We ran HSE on monoclinic Mg2La8Ag4ZnCu [P2/m, No. 10] and found that its density of states within about 0.4 eV of the Fermi level is 0.846 states/eV per atom. We ran r²SCAN on a (010)-oriented slab of Ru2PtGa3 (parent-cubic {110} orientation, thickness of about 13 Å, with replacement of the outermost ruthenium by iron) and found that its calculated band gap is 0.0 eV.